DFT results

α-cristobalite SiO2(101) at a single-silanol coverage of 4.9 groups/nm², etch step (*O)SiCl3 + HF(g) → *OH + SiCl3F(g) (HF breaking the last Si-O back bond; once the site has reacted with 2 HCl), 1.63 nm² surface cell by transition-state theory on rev-vdW-DF2//r2SCAN+rVV10 (remark: r2SCAN+rVV10 missed its lab check on barriers) => log10(r/s⁻¹) for barrier crossing per vacant site from the gas at 1 Torr and 25 °C -12.7, log10(r/s⁻¹) for barrier crossing per vacant site from the gas at 1 Torr and 250 °C -6.3, log10(r/s⁻¹) for barrier crossing per vacant site from the gas at 1 Torr and 600 °C -2.9, log base 10 of the per-second reaction rate constant of the adsorbed species at 25 °C -12.3, log base 10 of the per-second reaction rate constant of the adsorbed species at 250 °C -1.5, log base 10 of the per-second reaction rate constant of the adsorbed species at 600 °C 4.3
clean (111) surface of silicon in its 2×2 adatom reconstruction, reaction PCl3(g) → PCl2* + Cl* (dissociative adsorption; PCl2 goes to the Si adatom and Cl to the Si rest atom) at an adatom and the nearest rest atom (bare Si and bare Si), 1.54 nm² surface cell by transition-state theory on HSE06-D3(BJ)//r2SCAN+rVV10 (remark: r2SCAN+rVV10 missed its lab check on barriers) => log10(rate/s⁻¹) per free site from the gas at 1 Torr, 400 °C 3.8, log10(rate/s⁻¹) per free site from the gas at 1 Torr, 600 °C 3.3, log10(rate/s⁻¹) per free site from the gas at 1 Torr, 800 °C 2.9, log10(rate/s⁻¹) per free site from the gas at 1 Torr, 1000 °C 2.7, log10[k(400 °C)/s⁻¹], starting from the adsorbed state 9.5, log10[k(600 °C)/s⁻¹], starting from the adsorbed state 10.0